r2SCAN+rVV10 run on Rb7LiC48Cl8 [Pm] finished: computed derivative of the energy gap with respect to ln V = 0.31 eV, dE_g/dP = -9.9 meV per GPa
r2SCAN meta-GGA run on CeThO4 [P4/nmm] finished: computed derivative of the energy gap with respect to ln V = -3.67 eV, dE_g/dP = 18.9 meV per GPa, computed hydrostatic deformation potential of the lowest direct gap (dE_g^dir/dlnV) = -3.60 eV
r2SCAN+rVV10 run on Li3Tl3Br10 [P-1] finished: computed derivative of the energy gap with respect to ln V = 0.84 eV, dE_g/dP = -43.3 meV per GPa, computed hydrostatic deformation potential of the lowest direct gap (dE_g^dir/dlnV) = 0.36 eV
r2SCAN meta-GGA run on La4BiO4Br [Cmmm] finished: computed derivative of the energy gap with respect to ln V = -1.46 eV, dE_g/dP = 22.6 meV per GPa, computed hydrostatic deformation potential of the lowest direct gap (dE_g^dir/dlnV) = -2.00 eV
r2SCAN+rVV10 run on LuAgOSe [P4/nmm] finished: computed derivative of the energy gap with respect to ln V = -3.26 eV, dE_g/dP = 35.9 meV per GPa, computed hydrostatic deformation potential of the lowest direct gap (dE_g^dir/dlnV) = -3.08 eV
r2SCAN+rVV10 run on Tl2C15F2 [P1] finished: computed derivative of the energy gap with respect to ln V = -0.88 eV, dE_g/dP = 32.1 meV per GPa, computed hydrostatic deformation potential of the lowest direct gap (dE_g^dir/dlnV) = -0.92 eV
r2SCAN+rVV10 run on TlHg2SbTe4 [R-3m] finished: computed derivative of the energy gap with respect to ln V = -0.45 eV, dE_g/dP = 11.8 meV per GPa, computed hydrostatic deformation potential of the lowest direct gap (dE_g^dir/dlnV) = -1.48 eV
r2SCAN+rVV10 run on LiCuO [I4/mmm] finished: computed derivative of the energy gap with respect to ln V = 2.05 eV, dE_g/dP = -25.3 meV per GPa, computed hydrostatic deformation potential of the lowest direct gap (dE_g^dir/dlnV) = 1.31 eV
r2SCAN meta-GGA run on EuB2O4 [Aea2] finished: computed derivative of the energy gap with respect to ln V = -1.89 eV, dE_g/dP = 30.7 meV per GPa, computed hydrostatic deformation potential of the lowest direct gap (dE_g^dir/dlnV) = -1.89 eV, relative change in magnetic moments Δm/m at ΔV/V = +1% = 0.00 %
r2SCAN+rVV10 run on LiCaC2N [Cm] finished: computed derivative of the energy gap with respect to ln V = 0.66 eV, dE_g/dP = -8.7 meV per GPa, computed hydrostatic deformation potential of the lowest direct gap (dE_g^dir/dlnV) = -0.70 eV
r2SCAN+rVV10 run on KAgO2 [Cmcm] finished: computed derivative of the energy gap with respect to ln V = 0.58 eV, dE_g/dP = -27.1 meV per GPa, computed hydrostatic deformation potential of the lowest direct gap (dE_g^dir/dlnV) = 0.44 eV
r2SCAN meta-GGA run on Sr2MnO4 [I4/mmm] finished: computed derivative of the energy gap with respect to ln V = -3.02 eV, dE_g/dP = 21.7 meV per GPa, computed hydrostatic deformation potential of the lowest direct gap (dE_g^dir/dlnV) = -3.02 eV, relative change in magnetic moments Δm/m at ΔV/V = +1% = 0.34 %